crystal  symmetry  theory  Curie temperature [K]  mean field temperature [K]  Curie Weiss temperature [K]  magnon bandwidth [meV]
NaMnCrCl6  P-31c  r2SCAN+U  4.3  12  10  3.2